Computed values

We ran rev-vdW-DF2 on the band of the O-H stretch of weakly hydrogen-bonded OH bonded to Si (the lower in wavenumber of 2 such; one mode per cell) at the reacting site before the step O-H* + Hf(NEtMe)4 → O-Hf(NEtMe)3* + HNEtMe on low-cristobalite SiO₂(101) (single-silanol coverage: 4.9 nm⁻²) (1.6 nm² surface cell) (remark: not checked against measurements) and found that its per-cell infrared absorption intensity for light polarized normal to the surface is 17 km/mol.